Simulation summary

According to HSE06 ΔSCF on r²SCAN+rVV10 geometries, a C atom (in a molecule with no bond to the surface; bonded to 3 H and C; C-C 1.54 Å; one of 5 alike) of intact adsorbed 2,2,6,6-tetramethyl-3,5-heptanedione (enol) on trimethylsilylated α-cristobalite SiO2(101) (2.4 OSiMe3/nm², 2.4 OH/nm²) (adsorbate coverage of 0.61 per nm²) (remark: not checked against measurements; one of several forms of this termination) has a core-level C 1s binding-energy shift (relative to C bonded to 3 H and C in gaseous Hthd, a weighted mean over 6 such atoms) of -0.20 eV.
According to r²SCAN ΔSCF on r²SCAN+rVV10 geometries, a C atom (in a molecule with no bond to the surface; bonded to 3 H and C; one of 2 alike) of intact adsorbed SiMe3(NEt2) on a-Al2O3 with OH coverage of 7.2 nm⁻² (adsorbate coverage of 0.90 per nm²) (remark: not checked against measurements; one small patch, and a learned potential made the glass; the surface is metastable, as it has a lower form) has a core-level C 1s binding-energy shift (relative to C bonded to 3 H and C in gaseous SiMe3(NEt2)) of -0.43 eV, an initial-state part of the C 1s shift (relative to C bonded to 3 H and C in gaseous SiMe3(NEt2)) of 0.30 eV and a final-state (screening) part of the C 1s shift (relative to C bonded to 3 H and C in gaseous SiMe3(NEt2)) of -0.73 eV.